Ge3N4 (P31c)
functional: DFT-LDA
static dielectric constant κ: 9.6
measured: Ge3N4 (amorphous): static permittivity = 8 (film, vapor deposited, average over growth temperatures)

Ba2HfZrO6 (P4/mmm, no. 123), (110) biaxial strain, ε = -1.6%
functional: GGA-PBEsol
remark: doubtful
static dielectric constant κ: 51.3

gallium monophosphide (GaP) (P63mc, no. 186), with the lattice vectors of GaAs
functional: GGA-PBE
remark: doubtful
static dielectric constant κ: 15.9
measured: unstrained GaP (zincblende, F-43m): static permittivity = 11.1 (298 K)

Föppl-structure dilithium peroxide, uniaxial ε_[11-20] = +1.6%, ε⊥ = 0
functional: GGA-PBE
static dielectric constant κ: 10.7

rock-salt CaS (Fm-3m), -1.5% biaxial strain in the (001) plane
functional: GGA-PBE
static dielectric constant κ: 11.8
measured: unstrained CaS (Fm-3m): static permittivity = 9.3

zinc-blende gallium mononitride (F-43m, no. 216)
functional: DFT-LDA
static dielectric constant κ: 10.0
measured: static permittivity = 9.4 (zincblende, 300 K)

WMoO4 (Cm, no. 8), pressurized to 1.5 GPa
functional: PBE+D3(BJ)
static dielectric constant κ: 11.2

CdZnGe2O6 (R3), on the lattice of CdZnHf2O6
functional: GGA-PBEsol
remark: doubtful: the cells may differ in a second way, such as a distortion that only some of them made, so their differences needn't come from the stated change
static dielectric constant κ: 23.4

AlGaAs2 (P-4m2), -1.6% biaxial strain in the (001) plane
functional: GGA-PBEsol
remark: doubtful
static dielectric constant κ: 13.4

MgZnAl4O8 (F-43m, no. 216)
functional: GGA-PBEsol
static dielectric constant κ: 8.5

ZnCdTe2 (P-4m2, no. 115)
functional: GGA-PBE
remark: doubtful
static dielectric constant κ: 13.0

ferroelectric lithium metatantalate
functional: r²SCAN
static dielectric constant κ: 37.6
measured: static permittivity = 44 (single crystal, 298 K, at 1 kHz, unclamped, thinned pyroelectric sensor chips, approximate mean, capacitance bridge)